Simulation summary

We ran r²SCAN on nickel arsenide (NiAs) [I4/mmm] and found that its net spin moment is 0.00 Bohr magnetons per atom. We ran r2SCAN+rVV10 on CuK2P [Cmcm] and found that its mean atomic volume is 25.4 Å3/atom. When Ta3NdS6 [P6322] is calculated with r²SCAN (remark: 4f levels left out), the theoretical minimum vertical gap between the valence and conduction bands is 0.84 eV. We ran VASP (PBEsol with hybrid band edges) on ZnTe:Li ([Li] = 10^17.4 cm⁻³, growth temperature 420 °C, anion share 0.2) (remark: in holes, at the solubility limit) and found that its log₁₀(doping limit/cm⁻³) is 14.55. When Sr3PO4N [C2/m] is calculated with an estimate of Eu²⁺'s light (r2SCAN+U ΔSCF and a learned potential's force constants, scaled to measurement), the estimated Eu²⁺ 5d–4f emission energy is 2.02 eV. When SnTlF7 [P21] is calculated with HSE, the theoretical minimum vertical gap between the valence and conduction bands is 4.24 eV. We ran PBE perturbation theory for the electronic part and Born charges, with r2SCAN-D4 force constants on SiO2 with the CAN topology and 2 –CF2– linkages and found that its DC dielectric constant is 3.34. We ran HSE on ZrNa2TeO6 [P21/c] and found that its theoretical energy gap is 4.62 eV. We ran r²SCAN on Heusler Pd2MnGe [Fm-3m] and found that its net spin moment is 1.08 Bohr magnetons per atom. Experiment gives Pd2MnGe (Fm-3m) a saturation moment per atom of 0.8 μB (L21, spontaneous magnetisation at 4.2 or 5 K). When NiBaGe [Pnma] is calculated with r²SCAN, the theoretical energy gap is 0.00 eV. When Si: silicon with 1 C and 1 Si added, in charge state +2, structure 9797e8 is calculated with our DFT code (PBEsol), the energy relative to the starting structure is -0.34 eV. When 10^18 cm⁻³ Si in AlGaN with 30% Al, grown at 1050 °C and Δμ(N) = −1 eV is calculated with our DFT code (r2SCAN, Freysoldt), the log10 of the free electron concentration in cm⁻³ is 17.86, the log10 of the fixed negative charge density in cm⁻³ is 16.7 and the donor chemical potential relative to saturation is -0.463 eV.